Crystal, Case, Method, Remark, Harmonic wavenumber (intensity-weighted mean) [cm-1], Anharmonic wavenumber (Morse estimate) [cm-1], Harmonic wavenumber with D in place of H [cm-1]
α-cristobalite SiO2(101) surface with 4.9 single silanol groups per nm², "band of the O-H stretch of OH bonded to La (2 modes per cell) at the reacting site before the step La-O-H* + Hf(NMe2)4 → La-O-Hf(NMe2)3* + HNMe2 (earlier: LaCp3 binds at O-H and loses Cp as CpH, then H2O replaces the grafted group's Cp with OH, releasing CpH (twice)), in-plane cell area of 1.6 nm²", r²SCAN+rVV10, "such values missed their lab check in r2SCAN+rVV10; other bonds also changed, which the equation doesn't show", 3864, 3677, 2814